[DFT (PBEsol)] w-BN, (11-20) surface, 11.5-Å-thick slab: ionization energy = 6.75 eV